Calculated properties

Calculations on CrPd7Cu4 (C2/m) with r2SCAN meta-GGA yield a PDOS(E_F) of chromium 3d orbitals per eV per atom of Cr of 1.47, a PDOS(E_F) of palladium 4d orbitals per eV per atom of Pd of 0.49 and a PDOS(E_F) of copper 3d orbitals per eV per atom of Cu of 0.22.

With r2SCAN meta-GGA, we obtain for Ni8As2P (Immm) a Bader partial charge averaged over Ni sites of 0.10 e, a Bader partial charge averaged over As sites of -0.23 e and a Bader partial charge averaged over P sites of -0.32 e.

Calculations on Mg2CrIr5B2 (P4/mbm) with r2SCAN meta-GGA yield a V/N of 12.9 Å3/atom.

With r2SCAN+rVV10, we obtain for Rb2Pb3Cl8 (C2/m) a hole eff. mass (6° from c) of 5.5 m0, a m_h* along b of 5.9 m0 and a valence-band hole effective mass at an angle of 6° to the reciprocal axis a* of 12 m0.